Al$_2$AsBi$_2$Ga (P3m1, No. 156) by DFT-r2SCAN (remark: without LO-TO splitting) → highest Γ-point phonon frequency 347 1/cm